First-principles data

r2SCAN+rVV10 predicts that the etch step (*Si)(*SiH)2Si• + SF4(g) → (*Si)(*SiH)2SiF + SF3(g) (the dangling bond taking F from SF4) on Si(110), with one H on each top Si atom (1.25 nm² cell) (remark: a structure isn't fully relaxed; its k-points omit Γ, so the gap may be too wide) has a vacuum-aligned highest occupied level of the product slab, free of gaseous products of -5.45 eV and a lowest unoccupied energy level of the slab relative to vacuum after the reaction step and removal of any gaseous product of -3.37 eV.

LDA + Kubo-Greenwood on PBEsol geometries predicts that Ge randomly substituted for Ir in Ir in Fm-3m (defect-to-lattice-site ratio 5.8:100, frozen ions, orientationally averaged) has a residual (zero-temperature) resistivity of 25.2 μΩ·cm and a ρ_res/c (c = defect concentration) of 4.4 μΩ cm per % of sites.

rev-vdW-DF2 gives the reaction Ru(EtCp)(dmpd)* → Ru(CH3C(CH2)CHC(CH2)CH2)(EtCp)* + H* on Ru(10-15) precovered with 5.9 O per nm² (1.69 nm² cell, dmpd: 2,4-dimethylpentadienyl) (remark: this method missed its lab check on clean surfaces' barriers; the layer rearranges into a higher form than its reference, and a lower one may exist; the search may have missed a lower arrangement of the layer) a transition-state energy relative to the adsorbed reactant of 0.96 eV and an apparent activation barrier, referenced to the gas-phase reactant of -2.16 eV.

r2SCAN with HSE06 band edges gives a bismuth atom occupying an aluminum lattice site in ordered Ga0.75Al0.25P in P-43m (atomically ordered alloy, each species in equilibrium with its pure elemental phase) (remark: not checked against measurements) an energy of defect formation with the Fermi level at the gap centre of 3.61 eV and a thermodynamically stable charge state at E_F = E_VBM + E_g/2 of 1 e.

r2SCAN+rVV10 gives the reaction O-H* + O-Sn(OMe)3* → (O)2Sn(OMe)2* + MeOH (later ligand exchange; following O-H* + Sn(OMe)4 → O-Sn(OMe)3* + MeOH; the grafted Sn is bonded to one O and one OH of the surface) on amorphous SiO2 with 4.1 OH per nm² (1.45 nm² cell) (remark: one patch of a glass that a learned potential made) an E_HOMO (slab, vs. vacuum, before reaction) of -6.83 eV, an energy of the slab's lowest unoccupied state relative to the vacuum level before reaction of -2.39 eV and a Δμ_⊥ per cell (TS minus unreacted surface, positive toward vacuum) of 0.14 e Å.

harmonic transition-state theory on RPBE//rev-vdW-DF2 predicts that the reaction Al(N(CH3)2)2(iPr-amd)* → Al(N(CH3)2)(iPr-amd)* + N(CH3)2* on Al/Cu-terminated η2-CuAl(001) (axes b < c < a) (iPr-amd: N,N'-diisopropylacetamidinate) has a log₁₀ of the forward rate constant k_f (s⁻¹) at 200 °C of 8.3, a log₁₀ of the forward rate constant k_f (s⁻¹) at 300 °C of 9.1, a log₁₀ of the forward rate constant k_f (s⁻¹) at 400 °C of 9.6, a log10(k_rev/s⁻¹) at 300 °C, per site at unit coverages of 5.8 and a reactive sticking coefficient at 300 °C (log10) of -10.8.

HSE06 hybrid DFT gives a bromine atom occupying an oxygen lattice site in rutile (TiO2) (remark: the host's gap is unsure; this method missed its lab check) an E_c − ε(+1/0) of 0.20 eV.

r2SCAN meta-GGA predicts that an O atom (bonded to 2 Ga and 1 Zn at 1.81 to 2.04 Å) in amorphous In-Ga-Zn oxide (In:Ga:Zn = 1:3:6) (defect-free, quenched sample 7) (remark: such values missed their lab check; a learned potential made the glass; the sign means little, as η is near 1) has a ¹⁷O quadrupole coupling C_Q (eQV_zz/h) of 4.47 MHz and an electric field gradient asymmetry parameter of 0.90.

r2SCAN meta-GGA gives an added helium atom in amorphous TaN (in one cell, at the most stable site, with nearby atoms N 2.38, N 2.52, N 2.53, N 2.58, Ta 2.64, N 2.67, N 2.70, Ta 2.77, Ta 2.87, Ta 3.02, Ta 3.12, Ta 3.12, Ta 3.18, Ta 3.35, Ta 3.36 Å away) (remark: a learned potential made the glass) a lowest of the three He vibrational frequencies with host atoms fixed of 270 cm⁻¹, a ν_2 of He (fixed host, ν_1 ≤ ν_2 ≤ ν_3) of 373 cm⁻¹ and a highest of the three normal-mode frequencies of helium in a rigid host of 458 cm⁻¹.

harmonic transition-state theory on rev-vdW-DF2 gives the reaction MoOCl4* → MoOCl3* + Cl* on Si-terminated Mo3Si(110) precovered with 14.8 O per nm² (1.35 nm² cell) (remark: this method missed its lab check on clean surfaces' barriers; the layer has a lower arrangement that the search missed; the surface itself rearranges; the layer rearranges into a higher form than its reference, and a lower one may exist; any barrier to entering the layer is left out; may be too fast, as any rise to the separated fragments isn't counted) a log10(reaction probability per collision from the gas) at 300 °C, site blocking by the layer ignored of -6.3.

HSE06 on r2SCAN geometries gives an H atom (neighbours Ga at 1.58 Å (which has 4 O), Zn at 2.08 Å (4 O); nearest O at 2.70 and 2.70 Å) at an O vacancy with one H 3.6 Å away (charge -1; as H on metal; the missing O was bonded to 1 Ga and 3 Zn; the metals nearest to the vacant site are Zn at 1.2 Å, Ga at 1.6 Å, Zn at 2.4 Å, Ga at 3.0 Å and Ga at 3.5 Å) in amorphous In-Ga-Zn oxide (In:Ga:Zn = 1:3:2) (remark: such values missed their lab check, which had only other elements; a learned potential made the glass; metals trap two of the electrons, and in HSE06 such forms are almost never as stable as charge +1) a ²H quadrupole coupling constant C_Q of 0.079 MHz and an electric field gradient asymmetry parameter of 0.10.

r2SCAN meta-GGA gives an arsenic atom occupying an oxygen lattice site in bixbyite In2O3 (spin state with total moment 1 μB for defect charge +4 and 0 μB for defect charge +3) (remark: it has rearranged away from the named sites; one charge is never the lowest (negative U); the host also self-traps holes; such energies were too low in their lab check) a vertical optical ionization energy, hole to the valence band, initial charge state +4 of 1.51 eV.

r2SCAN+rVV10 gives the band of the umbrella of CH3 bonded to two Zn (mixed with the umbrella of CH3 bonded to Ga; one mode per cell) at the reacting site after the step AlMe2* → AlMe* + Me* (earlier: AlMe3 monomer dissociates at its bond to Me) on bare amorphous InGaZnO4 (simulation cell of 1.2 nm²) (remark: one small patch, and a learned potential made the glass; the product may have lower forms) a proportion of the band due to the named motion of 65 %.

HSE06 hybrid DFT gives the complex formed by a silicon atom occupying a zirconium lattice site and an oxygen monovacancy in monoclinic ZrO2 (charge +1, spin 1/2, on the O site with 3 Zr at a mean 2.09 Å, about C1 symmetry, nucleus: O with 4 Zr at 2.16 to 2.35 Å, 5.96 Å from the atom with the most spin) (remark: this charge is never the stable one) an isotropic ¹⁷O HFCC of -18.2 MHz, a ¹⁷O dipolar hyperfine coupling T (A∥ = a_iso + 2T) of -1.27 MHz, a ¹⁷O quadrupole coupling constant of -1.16 MHz, an asymmetry parameter η of 0.30, a site spin magnetisation (Voronoi-cell integration) of 0.013 electrons and a s-projected spin magnetization within the atom's PAW sphere of 0.002 electrons.

rev-vdW-DF2//r2SCAN+rVV10 gives the reaction O-Al(NMe2)2* + H2O → O-Al(NMe2)(OH)* + HNMe2 (co-reactant's ligand exchange; following O-H* + Al(NMe2)3 → O-Al(NMe2)2* + HNMe2; the grafted Al is bonded to one O and one OH of the surface) on hydroxylated α-Al2O3(0001), with 15.3 bridging OH per nm² (simulation cell of area 1.37 nm²) (remark: r2SCAN+rVV10 missed its lab check on barriers) an activation energy from an intermediate of 0.35 eV, a TS energy relative to isolated reactants of -0.40 eV, a transition-state energy relative to the adsorbed products of 0.89 eV and an overall barrier height including desorption, max(E_j − E_i) over all states i and later states j of 0.74 eV.

PBEsol on rescaled r2SCAN geometries gives TaC in Fm-3m (remark: not checked against measurements) a bulk ballistic conductance per unit area along [001] at room temperature of 0.951 ×10¹⁵ S/m².